According to B2GP-PLYP-D3(BJ)//ωB97X-D3(BJ), the gas-phase dissociation TeMe(NCO) → Te(NCO) + CH3 (remark: not checked against measurements) has a bond dissociation energy at 0 K of 2.18 eV.
At the PBE0-D3(BJ)//ωB97X-D3(BJ) level, the gas-phase dissociation ZnCl2(PMe3) → ZnCl(PMe3) + Cl (remark: not checked against measurements) shows a bond dissociation energy at 0 K of 4.63 eV.
According to ωB97M-V//ωB97X-D3(BJ), the dissociation of SiClBr3 into SiBr3 and Cl in the gas phase (remark: not checked against measurements) has a bond dissociation energy at 0 K of 4.56 eV.
At the PBE0-D3(BJ)//ωB97X-D3(BJ) level, the gas-phase dissociation EtCOMe → CH3C(O)CH2 + CH3 (parent molecule: 2-butanone) (remark: not checked against measurements) shows a bond dissociation energy at 0 K of 3.47 eV.
At the ωB97M-V//ωB97X-D3(BJ) level, the gas-phase dissociation MgMe(OH) → Mg(OH) + CH3 (remark: not checked against measurements) shows a bond dissociation energy at 0 K of 2.85 eV.
At the PBE0-D3(BJ)//ωB97X-D3(BJ) level, the gas-phase dissociation GaFBr → GaBr + F (remark: not checked against measurements) shows a bond dissociation energy at 0 K of 3.11 eV.
According to r2SCAN-D4//ωB97X-D3(BJ), the dissociation of FeCl2 into FeCl and Cl in the gas phase (remark: not checked against measurements; a ground state's spin is unsure) has a bond dissociation energy at 0 K of 4.74 eV.
At the ωB97M-V//ωB97X-D3(BJ) level, the dissociation of MoCl2(CO)3 into MoCl(CO)3 and Cl in the gas phase (remark: not checked against measurements; a ground state's spin is unsure) shows a bond dissociation energy at 0 K of 3.08 eV.